{"formula": "W2MoGeSi5", "sg": "Cm", "xc": "MACE-MPA-0 (machine-learned potential)", "volume [Å³ per atom]": 13.8}